First-principles data

Formula  Symmetry  Method  Site magnetic moment (max.) [Bohr magnetons]  Saturation magnetic polarisation J<sub>s</sub> [T]  E(lowest non-FM order) − E(FM) [meV per magnetic atom]
barium manganese iron oxide BaMn<sub>2</sub>Fe<sub>4</sub>O<sub>11</sub>  P6<sub>3</sub>/mmc, hexagonal  r²SCAN+U  3.95  0.24  -99